Calculated properties

Calculations on an O atom occupying a S lattice site (OS) (2-fold site) in monoclinic PdGeS2Se (C2/m, #12) (1/12 substitution) with MACE-MPA-0 (machine-learned potential) (remark: doubtful: it includes the strain energy of another functional's geometry) yield a substitution energy of -1.42 eV.

With PET-MAD-S 1.6 (machine-learned potential), we obtain for a Hf atom occupying a Sc lattice site (HfSc) (6-fold site) in monoclinic CoSc2SiGe (C2/m, #12) (1/12 substitution) a substitution energy of 0.36 eV.